## dissociation of adsorbed NH into H and N adatoms on Si-terminated PtSi(011) (lattice constants b < a < c)
harmonic transition-state theory on RPBE//rev-vdW-DF2 results
remark: the surface itself rearranges
log10(k_f/s⁻¹) at 200 °C: -6.7
log10(k_f/s⁻¹) at 300 °C: -3.3
log10(k_f/s⁻¹) at 400 °C: -0.9
log₁₀(k_−1/s⁻¹), reverse step, per site with θ = 1 for each reacting adsorbate, T = 300 °C: 1.3

## ZnO (P63mc) with Y on 6.25% of the Zn sites (2.6×10²¹ cm⁻³), periodic array of neutral dopants, at the undoped r2SCAN lattice, no spin-orbit coupling
r²SCAN results
remark: not checked against measurements
Fermi velocity relative to that of the undoped band, corrected for supercell zone folding: 1
spectral weight of the unfolded band at the Fermi surface: 93 %
Y character of the band at the Fermi surface: 3.3 %
fraction of the band on the replaced host atom prior to doping, at the Fermi surface: 2.6 %